Calculated properties

Q: What does PBEsol0 give for TaNS in R-3m?
A: The computed E<sub>g</sub> (direct) is 2.148 eV.

Task: estimate the r²SCAN+D3(BJ) result for chalcopyrite Ga<sub>0.5</sub>Al<sub>0.5</sub>As in #122.
Answer: computed E<sub>g</sub> (direct) 1.809 eV